harmonic transition-state theory on optB88-vdW//rev-vdW-DF2 run on elementary step CHCCHCHCHC* → CCHCHCHC* + CH* on the Ru/Si-terminated (110) surface of RuSi in the CsCl structure type (remark: the same calculation in rev-vdW-DF2 missed its lab check on barriers; the barrier may be too low, as DFT didn't follow the whole path) finished: decadic logarithm of the forward rate coefficient in s⁻¹ at 200 °C = -3.0, decadic logarithm of the forward rate coefficient in s⁻¹ at 300 °C = -0.1, decadic logarithm of the forward rate coefficient in s⁻¹ at 400 °C = 1.8, log10 of the reverse rate coefficient in s⁻¹ per surface site at 300 °C, for unit coverages of the reacting species = 4.5
r2SCAN+rVV10 run on YF3 (010), reaction Y* + F* + SiCl4(g) → YCl* + SiFCl3(g) at a top Y atom (originally bonded to 8 F), lateral cell area of 1.66 nm² (remark: not checked against measurements) finished: ligand-uptake reaction energy = -0.43 eV